DFT results

compound  symmetry  case  theory  remark  result
ordered Mg0.75Cd0.25Te  P-43m, #215  Ag substituting for Cd, atomically ordered alloy, each species in equilibrium with its pure elemental phase  rev-vdW-DF2 with HSE06 band edges  not checked against measurements  formation energy (E_F = E_g/2) 1.09 eV; most stable charge state with the Fermi level at midgap -1 e
α-cristobalite SiO2(101) surface with 4.9 single silanol groups per nm²  -  band of the Si-O stretch of OH bonded to Si (mixed with the motion of the slab's own bonds; the higher in wavenumber of 2 such; 2 modes per cell) at the reacting site after the step O-SiMe3* + AlMe3 → O-AlMe2* + SiMe4 (earlier: SiMe3(NMe2) binds at O-H and loses NMe2 as HNMe2), computational cell 1.6 nm² in area  r²SCAN+rVV10  not checked against measurements; the product may have lower forms  IR intensity per cell from the dynamic dipole normal to the surface 27 km/mol
a-InGaO (In:Ga = 2:1)  -  48 In atoms, defect-free quenched configuration #7  LAK on r²SCAN geometries  such values missed their lab check, which had only other elements; a learned potential made the glass  mean absolute ¹¹⁵In NQCC (C_Q) over all In nuclei 204 MHz; ¹¹⁵In QCC C_Q (mean magnitude over the 13 atoms with an oxygen coordination number of 5) 198 MHz; ¹¹⁵In QCC C_Q (mean magnitude over the 32 atoms with an oxygen coordination number of 6) 211 MHz
Ta  P42/mnm  interstitial Ag  optB86b-vdW on r²SCAN geometries  not checked against measurements  heat of solution of Ag from bulk silver 4.21 eV
Mo2C  Pbcn  Ga migration by the interstitial mechanism, axes a < c < b  PBEsol on r²SCAN geometries  not checked against measurements  migration energy along [001] 1.37 eV; E_m (3D) 2.29 eV; transition-state solution energy of Ga, highest saddle, vs. elemental bulk Ga 5.87 eV
a-GaZnO (Ga:Zn = 1:2)  -  Zn atom (bonded to 3 O; to 4 O without the defect; 1.63 Å from the defect) at an O vacancy with one H 3.9 Å away (charge -1; as H on metal; the missing O was bonded to 4 Zn; the metals nearest to the vacant site are Zn at 1.6 Å, Zn at 1.8 Å, Zn at 1.9 Å, Zn at 2.1 Å and Zn at 2.9 Å)  r²SCAN  not checked against measurements; a learned potential made the glass; it may ionize in a larger cell; metals trap two of the electrons, and in HSE06 such forms are almost never as stable as charge +1; without the cell's charged background, about 0.2 eV higher per unit of positive charge; with the core hole its sign may differ  initial-state contribution to the Zn 1s binding energy shift from the average over Zn atoms in the defect-free film 0.32 eV; Zn 1s binding energy shift in the initial-state approximation, relative to the same atom without the defect 0.46 eV
amorphous Si28B24N54C8H10 cell representing SiBCN with 8 at.% H  -  reaction B-C + CH3OH → B-OCH3 + H-C of one molecule with one B-C bond, cleavage of one 1.53 Å bond selected for a low-lying TS, attacked B coordinated to 2 N and 1 C, departing C to 2 B and 2 Si at 86°, 113° and 129° relative to the cleaved bond  r²SCAN+rVV10  not checked against measurements; the glass is a bond-switching model; this glass's gap and easiest reactions may be those of defects  initial-state energy (molecule next to the bond) referenced to the free gas and the bare glass -0.48 eV
amorphous In-Ga-Zn oxide (In:Ga:Zn = 2:1:3)  -  O atom (bonded to 2 In and 1 Zn; to 3 In and 1 Zn without the defect; 2.86 Å from the defect) at an O vacancy (charge +2; the missing O was bonded to 2 In and 1 Zn; nearest metals Zn at 2.4 Å, Zn at 2.6 Å, In at 2.7 Å, In at 3.0 Å and In at 3.1 Å)  LAK on r²SCAN geometries  such values missed their lab check; a learned potential made the glass  ¹⁷O quadrupole coupling constant (C_Q) 2.73 MHz
bare Ir(111) slab  -  surface Ir atom (bonded to 9 Ir, and to W of the adsorbate; level with the adsorbate-free surface's top heavy atom) beside intact adsorbed WOCl4, coverage 0.98 × 10¹⁴ cm⁻²  r²SCAN+rVV10  partly dissociated, with a bond stretched by over 18%; at best metastable, as a reacted form is lower  length of the shortest iridium–iridium bond 2.69 Å; d_max(Ir–Ir) 2.82 Å; Ir(surface)-W(adsorbate) bond distance 2.50 Å
NH2- and NH-terminated a-Si3N4 (rearranged structure)  -  one impact of a neutral 25 eV H atom, normal incidence, aimed 0.1 Å from the highest Si atom, on a line passing 0.60 Å from H 0.7 Å above the top and 0.66 Å from N at the top, slab at 0 K, depth measured below the host's highest atom, negative above it  r²SCAN molecular dynamics  one trajectory, not a mean; a learned potential made the glass  slab kinetic energy at 22.2 fs 2.15 eV; slab kinetic energy at 63.2 fs 1.82 eV; slab kinetic energy at 103.6 fs 2.60 eV
Al at the Σ5 (310)[001] symmetric tilt grain boundary in bcc W  -  1.26 solute atoms per nm²  r²SCAN  this method missed its lab check  solute segregation energy from its most stable site in bulk W to the most favourable segregation site (negative for exothermic segregation) -0.42 eV
monoclinic HfO2  P21/c  W on Hf's site next to Zr on Hf's site, charge 0, spin 1, about C1 symmetry, nucleus: W with 7 O at 2.02 to 2.20 Å, part of the defect and with the most spin  HSE06  transition-metal guests' couplings missed their lab check; much of the isotropic part may be the PAW potential's error; the PAW potential made test molecules' isotropic parts too large; the orbital term is left out, and may be large; the isotropic part lacks core polarization; in a test radical the isotropic part was over 25% off the all-electron value  ¹⁸³W hyperfine tensor principal value of smallest magnitude -159 MHz; tungsten-183 principal hyperfine parameter (middle by magnitude) -179 MHz; largest-magnitude principal value of the ¹⁸³W hyperfine tensor -198 MHz